1. C5 Ta3 W3 (Cm, No. 8): DFT (r2SCAN) mean Ta–neighbor distance (5 nearest neighbors) 2.212 Å
2. ordered Ta0.5Nb1.5O5 (Pm, No. 6): DFT (PBE) mean Ta–neighbor distance (5 nearest neighbors) 1.940 Å, mean Nb–neighbor distance (5 nearest neighbors) 1.939 Å